[PBEsol ΔSCF on r²SCAN+rVV10 geometries] bare (110) surface of rutile TiO2, surface O atom (bonded to 2 Ti, and to Ti of the adsorbate; level with the adsorbate-free surface's top heavy atom; one of 2 alike) beside the adsorbed product of the step TiCl4 → TiCl3* + Cl*, adsorbate coverage of 0.87 per nm² (remark: its lab check passed, but had no case like this; the product may have lower forms): binding energy Eb of the oxygen 1s level with respect to the vacuum level of the surface without adsorbates (calibrated to one measured line) = 536.01 eV, binding energy offset of the oxygen 1s photoemission peak from the substrate's own peak = -0.11 eV
[PBEsol ΔSCF on r²SCAN+rVV10 geometries] H/Ru(0001) (1 ML, fcc hollow), O atom (in C8H21HfO4; bonded to H, C and Hf) of reacted Hf(OEt)4 (turned into C8H21HfO4 (with H from the slab, on Ru)), adsorbate coverage of 0.63 per nm² (remark: its lab check passed, but had no case like this; other products may be lower): O 1s core-level binding energy (CLBE, Fermi-level reference, aligned to one measured peak) = 533.22 eV
[PBEsol ΔSCF on r²SCAN+rVV10 geometries] hydroxylated α-Al2O3(0001), with 15.3 bridging OH per nm², surface O atom (bonded to H and 2 Al, and to Al of the adsorbate; donating 2 H bonds to O; 0.1 Å above the adsorbate-free surface's top heavy atom) beside intact adsorbed AlH3(NMe3), coverage 0.73 per nm² (remark: its lab check passed, but had no case like this): binding energy Eb of the oxygen 1s level with respect to the vacuum level of the surface without adsorbates (calibrated to one measured line) = 536.16 eV, binding energy offset of the oxygen 1s photoemission peak from the substrate's own peak = 1.82 eV
[HSE06 ΔSCF on r²SCAN+rVV10 geometries] bare monoclinic HfO2(-111), surface O atom (bonded to 2 Hf, and to Co of the adsorbate; level with the adsorbate-free surface's top heavy atom) beside the adsorbed product of the step CCTBA → CO* + C11H10Co2O5* (CCTBA dissociates at its Co-C bond), coverage 0.76 per nm² (remark: its lab check passed, but had no case like this; the product may have lower forms): binding energy Eb of the oxygen 1s level with respect to the vacuum level of the surface without adsorbates (calibrated to one measured line) = 534.72 eV, binding energy offset of the oxygen 1s photoemission peak from the substrate's own peak = -0.77 eV